DFT results

HSE06-D3(BJ) on r²SCAN+rVV10 geometries predicts that an antiparallel bilayer of GaSe-type AlSe on HfSe2 midway between AbC AccA and AbC BaaB stacking (stacking written from the bottom layer up, anion sites capitalized, lattice mismatch fully accommodated by strain) (remark: not checked against measurements) has an electrostatic potential of the top vacuum region relative to the bottom one of 33.4 mV.
PBEsol on r²SCAN geometries gives Hf<sub>Ti</sub> in RuTi [Pm-3m] (chemical-potential range limited by precipitation of the pure elements or by vacancies forming spontaneously, without other compounds as competing phases) (remark: not checked against measurements) a dissolution energy of Hf from bulk Hf (Ru-rich) of -1.23 eV and a dissolution energy of Hf from bulk Hf (Ti-rich) of 0.28 eV.
r²SCAN ΔSCF gives the (Sc<sub>Hf</sub>–H<sub>i</sub>) defect complex in monoclinic HfO<sub>2</sub> (charge 0, atom: Hf with 7 O at 2.04 to 2.24 Å, 2.7 Å from the defect) (remark: such values missed their lab check, which had only other elements; the frozen core may make Hf's shifts 10 to 20% too large) a change in hafnium 4f binding energy from its perfect-crystal value of 0.24 eV, an initial-state term of ΔE<sub>B</sub>(Hf 4f) (defective minus perfect crystal) of 0.23 eV and a core-hole screening component of the hafnium 4f XPS chemical shift vs. the defect-free crystal of 0.01 eV.
rev-vdW-DF2 gives SiH<sub>2</sub>I<sub>2</sub>* → SiH<sub>2</sub>I* + I* on the Ni-terminated (100) surface of δ-Ni<sub>2</sub>Si (b < a < c setting) with 2.9 PF<sub>3</sub>/nm² preadsorbed (in-plane cell area 1.05 nm²) (remark: this method missed its lab check on clean surfaces' barriers; the layer rearranges into a higher form than its reference, and a lower one may exist) an activation energy of the reverse reaction from the separately adsorbed products of 1.08 eV, an E<sub>TS</sub> − E(gas-phase reactant) of -1.94 eV and a change in transition-state energy from the clean surface, with both energies relative to the gas of 0.40 eV.
r²SCAN ΔSCF on HSE06 geometries predicts that a Si atom (bonded to 1 O at 1.63 Å, 1 C at 1.86 Å and 2 Ge at 2.37 Å; bonded to the added C; 0.4 Å into the Si0.75Ge0.25 from the Si0.75Ge0.25/SiO2 interface at the channel's lower face) at a Si dangling bond (backed by two Ge and one O) with added CH3 (charge 0; 1.1 Å into the amorphous SiO2 from the Si0.75Ge0.25/SiO2 interface at the channel's lower face) in a stack of HfO<sub>2</sub>/SiO<sub>2</sub> gate stack on Si<sub>0.75</sub>Ge<sub>0.25</sub>(001) biaxially strained to Si (remark: atoms' shifts narrowly missed their lab check; one small model of the interface; the alloy is an ordered stand-in; the frozen core made Si's shifts 12% too large in test molecules) has a Si 2p XPS chemical shift relative to the average binding energy inside defect-free Si<sub>0.75</sub>Ge<sub>0.25</sub> of 1.04 eV.
r²SCAN ΔSCF on HSE06 geometries predicts that an Al atom (bonded to 4 O at 1.71 to 1.72 Å; 2.2 Å from the defect's centre; 1.5 Å into the amorphous Al2O3 from the interface) at an O vacancy (charge +2; 2.0 Å into the amorphous Al2O3 from the interface) in a stack of bilayer of a-ZrO<sub>2</sub> on top of a-Al<sub>2</sub>O<sub>3</sub> (remark: atoms' shifts narrowly missed their lab check; one small model of the interface; includes a wider rearrangement of the stack; the frozen core made Al's shifts 12% off in test molecules) has an Al 2p core-level shift with respect to the mean binding energy in the interior of a-Al<sub>2</sub>O<sub>3</sub> without the defect of -0.23 eV.
r2SCAN meta-GGA gives the recoil ejection of OH from the surface of rearranged form of amorphous InGaZnO4 with OH (kick along the outward normal to the group OH as a whole, which has 2 O-Zn bonds to the surface and whose O lies 0.61 Å below the highest atom, 1.16 nm² cell at 0 K) (remark: a learned potential made the glass) an average O-Zn bond length to the surface before the kick of 1.96 Å, an O-H bond length within the group before the kick of 0.96 Å, a total Bader charge of the group before recoil of -0.65 e, an atoms-in-molecules (AIM) charge on the kicked O before the impulse of -1.29 e and a pre-recoil average Bader net charge of the zinc atoms bonded to it of 1.31 e.
r²SCAN ΔSCF on r²SCAN+rVV10 geometries gives a surface Ti atom (bonded to 5 O, and to F of the adsorbate; 1.5 Å below the adsorbate-free surface's top heavy atom) beside reacted HF (split into F (on Ti) and H (on O)) on surface-hydroxylated anatase TiO<sub>2</sub>(001) (4.7 OH_t/nm²) (adsorbate coverage of 0.78 per nm²) (remark: its lab check passed, but had no case like this; the real surface's full reconstruction is left out; other products may be lower; less sure for a transition metal in a compound) a Ti 2p3/2 chemical shift referenced to the substrate's own Ti 2p3/2 line of -0.02 eV, an initial-state term of ΔE<sub>B</sub>(Ti 2p3/2) relative to the substrate line of -0.31 eV and a core-hole screening contribution to the Ti 2p3/2 BE shift relative to the substrate signal of 0.29 eV.
HSE06 hybrid DFT gives a Si dangling bond (backed by two O and one Ge) near the interface of SiO2 on Ge(001) (1.1 Å into the amorphous SiO2 from interface 2) (remark: one site in one model; one charge is only metastable; a nearby site is lower; a lower state of another sort isn't counted; this method missed its lab check; includes rebonding) a ΔQ between the relaxed geometries of charge states +1 and 0 of 12.0 amu^½ Å.
r2SCAN meta-GGA predicts that an O atom (bonded to 2 In, 1 Ga and 1 Zn; 2.92 Å from the defect) at interstitial H (charge -1; as a hydroxyl; nearest metals Zn at 2.4 Å, In at 2.5 Å, Zn at 2.7 Å, In at 2.8 Å and In at 3.0 Å) in amorphous In-Ga-Zn oxide (In:Ga:Zn = 4:1:1) (remark: not checked against measurements; a learned potential made the glass; it may ionize in a larger cell; metals trap two of the electrons, and in HSE06 such forms are almost never as stable as charge +1; without the cell's charged background, about 0.2 eV higher per unit of positive charge; with the core hole its sign may differ) has an initial-state chemical shift of the O 1s binding energy from its mean in the defect-free film of 0.28 eV and an initial-state O 1s core-level binding energy shift relative to the same atom in the defect-free structure of -0.04 eV.
r²SCAN ΔSCF on HSE06 geometries predicts that a Si atom (bonded to 1 H at 1.48 Å, 1 N at 1.81 Å and 2 C at 1.82 to 1.92 Å; 5.7 Å from the defect's centre; 0.7 Å into the 4H-SiC from the interface) at interstitial H (charge -1; 2.4 Å into the amorphous SiO2 from the interface) in a stack of SiO<sub>2</sub>/4H-SiC(11-20) system with nitrogen incorporation (remark: atoms' shifts narrowly missed their lab check; one small model of the interface; the frozen core made Si's shifts 12% too large in test molecules) has a Si 2p core-level shift relative to the mean binding energy inside defect-free 4H-SiC of -0.50 eV.
r²SCAN+rVV10 predicts that the band of the Si-O stretch of OH bonded to Si (mixed with the bend of OH bonded to Si; motion of the slab's own bonds; 5 modes per cell) at the reacting site before the step Y-O-H* + HfCl4 → Y-O-HfCl3* + HCl (earlier: YCp3 binds at O-H and loses Cp as CpH, then H2O replaces the grafted group's Cp with OH, releasing CpH (twice)) on hydroxylated (101) face of α-cristobalite SiO<sub>2</sub> with 4.9 OH nm⁻² present as single silanols (in-plane cell area of 1.6 nm²) (remark: one OH had gained or lost an atom beforehand, which the equation doesn't show; noisy force constants) has a Cartesian interatomic force constant along the bond of 26.2 eV/Å² and a weight of the assigned motion in the band of 49 %.